Simulation summary

tin oxide (Sn6O) (P-31m, trigonal) by GFN1-xTB (tight binding) -> V/N 18.1 Å^3/atom
Li2TaNbO6 (R3), -2% biaxial strain in the (0001) plane by SevenNet-0 (machine-learned potential) -> V/N 10.7 Å^3/atom
HfZr3S8 (R-3m) by MACE-MPA-0 (machine-learned potential) -> ΔH_f -1.34 eV/atom
Ge3Si5 (Pm), -2.4% uniaxial strain along [100] by PET-OMat-S (machine-learned potential) -> strain energy E_s 5.307 meV atom⁻¹, σ (uniaxial, tension positive) -3.277 GPa
hafnium platinum sulfide (HfPtS4) (P2/m, monoclinic) by rev-vdW-DF2 -> V/N 20.3 Å^3/atom
zirconium gallium aluminum carbide (Zr4GaAlC2) (P-6m2, hexagonal) by SevenNet-0 (machine-learned potential) -> ΔH_f -0.72 eV/atom
AuAg2Bi2 intermetallic (Cmce, orthorhombic), biaxially strained by +2.4% in the (100) plane, cell otherwise fixed by PET-OMAD-S (machine-learned potential) -> strain energy E_s 13.86 meV atom⁻¹, average in-plane stress (tensile positive) 3.845 GPa
Mg2STe (P3m1, trigonal) by PET-OMat-S (machine-learned potential) -> V/N 28.3 Å^3/atom
CrO3 (chromium trioxide) (Ama2, orthorhombic), -2.4% biaxial strain parallel to (001) by PBE+D3(BJ) (remark: doubtful) -> m_h* (harmonic average over directions) 2.592 m_e
SrSn2Si2 (P-3m1) by DFT (r2SCAN) -> calculated E_g 0.00 eV
tungsten vanadium nitride (W2VN3) (P-6, hexagonal) by DFT-PBEsol -> crystallographic density D_x 12.50 g/cc, average nearest-neighbor distance 2.010 Å, lattice constant a 5.039 Å, c lattice constant 2.783 Å, mean first-shell distance ⟨R⟩ for the W site 2.058 Å
indium gallium oxide (InGa3O6) (Cm, monoclinic) by DFT-PBEsol (remark: doubtful) -> m_h* (harmonic average over directions) 0.582 m_e